Calculated properties

crystal  symmetry  functional  computed difference between the minimum direct gap and the fundamental gap with the TASK functional [eV]
RhSbSe  P2_13, No. 198  TASK  0.36
BaGa2B2O7  Cmcm, No. 63  TASK  0.01
RbPO3  P21/c  TASK  0.00
ZnBeSi2N4  I-4, No. 82  TASK  0.19
CaMg2As2  P-3m1, No. 164  TASK  1.06
GaAl2N3  Cm, No. 8  TASK  0.00
Ag2InGaO4  P-3m1  TASK  0.85
K3V5O14  P31m, No. 157  TASK  0.06
La3In2Ga3O12  Ia-3d, No. 230  TASK  0.00
LiGa2AsSe2  I-4m2, No. 119  TASK  0.00
GaSiAs  Imm2, No. 44  TASK  0.22
orthorhombic PdS2  -  TASK  0.97